Computed values

Within HSE06, Hg3NBr3 [Pm] is found to have a mean distance from the Br site to its first shell of neighbours of 2.940 Å.
Within r²SCAN, Li2PbBr4 [C2/m] is found to have a mean distance from the Br site to its first shell of neighbours of 2.556 Å.
Within r2SCAN+D3(BJ), SnBr3 [C2/m] is found to have a mean distance from the Br site to its first shell of neighbours of 2.468 Å.